Simulation summary

| Crystal | Space group | Method | Remark | Magnetic moment [Bohr magnetons per atom] |
|---|---|---|---|---|
| ScRhCu2 | P63mc | r²SCAN | - | 0.00 |
| Tl₂Cd₃Te₄ | P4̄m2, no. 115 | r2SCAN+rVV10 | - | 0.00 |
| Rh₂RuTe₆ | P3̄1m, no. 162 | r2SCAN+rVV10 | - | 0.00 |
| CuTaO₃ | P1̄, no. 2 | r²SCAN | - | 0.00 |
| V3(PO4)2 | Cmce | r2SCAN+U | - | 0.00 |
| Ga2Sn2O5 | C2 | r2SCAN+rVV10 | - | 0.00 |
| Ag2CuPO4 | P-1 | r2SCAN+rVV10 | the magnetic order is undecided | 0.11 |
| ZnAl₂TaS₆ | Pmc2₁, no. 26 | r2SCAN+rVV10 | - | 0.00 |